Simulation summary

| Formula | Symmetry | Method | Overall share of the conduction edge's spins on one axis in r2SCAN [%] | Valley splitting of the valence edge in r2SCAN [meV] |
|---|---|---|---|---|
| SnAgSbSe3 | Pmn2_1 | r2SCAN with spin-orbit coupling | 71 | 0.000 |